CuAu-ordered Ga0.5Al0.5As in P-4m2, No. 115, interstitial magnesium, ordered alloy / HSE06 (remark: the guest may have taken a host atom's site) / nearest-neighbor Mg-As distance (charge state 0): 2.46 angstrom